Computed values

Formula & Symmetry & Functional & Remark & Bulk modulus [GPa] \\
\hline
tetragonal AlMoCrV$_{3}$ & I4/mmm & DFT-PBEsol & - & 197 \\
monoclinic ordered In$_{0.5}$Ga$_{0.5}$S$_{0.25}$Se$_{0.75}$ & Pm & PET-OMat-S+D3(BJ) (machine-learned potential) & - & 30 \\
orthorhombic GaInS$_{2}$Se & Cmc2$_{1}$ & rVV10 & - & 38 \\
K3ScH2F4 & C2/m & PET-MAD-S 1.6 (machine-learned potential) & - & 28 \\
tetragonal ordered Hf$_{2}$Mo$_{0.25}$W$_{0.75}$Pb & I4/mmm & PET-OMat-S (machine-learned potential) & doubtful: it relaxed to a cell whose proportions differ from the given one's by over 8% & 90 \\
orthorhombic ordered Rb$_{0.5}$K$_{0.5}$MnCl$_{3}$ & Cmmm & DFT-r2SCAN & - & 36 \\
triclinic Al$_{3}$AgCu$_{3}$ & P1 & EAM (force field) & - & 115 \\
trigonal ordered Mg$_{2}$Si$_{0.5}$Ge$_{0.5}$O$_{4}$ & P3m1 & PBEsol0 & - & 126 \\
rhombohedral ordered Sc$_{0.4}$In$_{0.6}$N & R3m & PET-OMAD-S (machine-learned potential) & - & 136 \\
orthorhombic Sc$_{3}$C & Immm & PET-OMAD-S (machine-learned potential) & - & 69 \\
tetragonal ordered Hf$_{0.5}$Zr$_{0.5}$NbSi & I4mm & DFT-PBEsol & - & 164 \\
monoclinic BiSn$_{2}$Ag & P2$_{1}$/m & DFT-PBEsol & - & 63 \\